Within r²SCAN, tetragonal Li$_2$SrGeO$_4$ (space group I-42m, No. 121) is found to have a mass density of 4.22 g/cm^3, an energy relative to competing phases of 6 meV atom⁻¹ and an atomisation energy per atom of 4.96 eV/atom.
orthorhombic K$_2$ZnPb (space group Cmcm, No. 63) was studied in r2SCAN+rVV10, where its mass density equals 4.12 g/cm^3, its energy relative to competing phases equals 8 meV atom⁻¹ and its atomisation energy per atom equals 1.85 eV/atom.
Within r²SCAN, Heusler Ir$_2$MnAl (space group Fm-3m, No. 225) is found to have a mass density of 14.11 g/cm^3, an energy relative to competing phases of 18 meV atom⁻¹, an atomisation energy per atom of 6.02 eV/atom and a density of states at the Fermi level of 0.44 per eV per atom.
In the lab, ThSe2 (orthorhombic, Pnma) shows a density of 8.5 g/cm³ (298 K). Within r²SCAN, cubic ThSe$_2$ (space group Fm-3m, No. 225) is found to have a mass density of 7.59 g/cm^3, an energy relative to competing phases of 18 meV atom⁻¹ and an atomisation energy per atom of 5.68 eV/atom.
tetragonal LaSbSe (space group P4/nmm, No. 129) was studied in r2SCAN+rVV10, where its mass density equals 6.75 g/cm^3, its energy relative to competing phases equals -120 meV atom⁻¹, its atomisation energy per atom equals 5.02 eV/atom and its density of states at the Fermi level equals 0.08 per eV per atom.
Within PBE, AuBe12 (space group I4/mmm) is found to have a mass density of 4.42 g/cm^3, an energy relative to competing phases of 114 meV atom⁻¹, an atomisation energy per atom of 3.61 eV/atom and a density of states at the Fermi level of 0.24 per eV per atom.
tetragonal BaMgBi$_2$ (space group I4/mmm, No. 139) was studied in r2SCAN+rVV10, where its mass density equals 7.08 g/cm^3, its energy relative to competing phases equals -15 meV atom⁻¹, its atomisation energy per atom equals 3.10 eV/atom and its density of states at the Fermi level equals 0.18 per eV per atom.
Within r2SCAN+rVV10, tetragonal CdSnGeS$_4$ (space group I-4, No. 82) is found to have a mass density of 4.44 g/cm^3, an energy relative to competing phases of 74 meV atom⁻¹ and an atomisation energy per atom of 3.50 eV/atom.
Within PBE, Y2RuH2 (space group I4/mmm) is found to have a mass density of 6.19 g/cm^3, an energy relative to competing phases of 56 meV atom⁻¹, an atomisation energy per atom of 4.43 eV/atom and a density of states at the Fermi level of 0.37 per eV per atom.
Within r²SCAN, orthorhombic Ca$_2$Ac$_3$Ni$_2$N$_3$ (space group Cmmm, No. 65) is found to have a mass density of 7.28 g/cm^3, an energy relative to competing phases of 59 meV atom⁻¹, an atomisation energy per atom of 4.63 eV/atom and a density of states at the Fermi level of 0.28 per eV per atom.
Within r²SCAN, orthorhombic ScZr$_2$Se$_4$ (space group Cmmm, No. 65) is found to have a mass density of 5.71 g/cm^3, an energy relative to competing phases of 89 meV atom⁻¹, an atomisation energy per atom of 5.27 eV/atom and a density of states at the Fermi level of 0.50 per eV per atom.
Within r2SCAN+rVV10, RbSCN (space group Cm) is found to have a mass density of 2.59 g/cm^3 and an atomisation energy per atom of 4.62 eV/atom.